GaAlAs2 (Ima2) by PBEsol (remark: doubtful: it includes the strain energy of another functional's geometry) -> total energy with respect to the R3m-ordered phase 0.558 meV atom⁻¹